Calculated properties

C2N2Te2 [No. 19] by rev-vdW-DF2 -> computed band-gap energy 1.84 eV
Li3Ag2Cu [No. 38], biaxial ε∥ = -2%, (001) plane by DFT-PBEsol -> density of states N(E) averaged over approximately EF ± 0.2 eV 0.324 states/eV per atom, strain energy Es 3.484 meV atom⁻¹, average in-plane stress (σxx + σyy)/2 (tensile > 0) -1.915 GPa
MoCrIr6 [No. 123] by MS0 -> net magnetic moment μ 0.25 μ_B/atom
Zr2PdMn3Al2 [No. 156] by DFT-r2SCAN -> ΔEf -0.33 eV/atom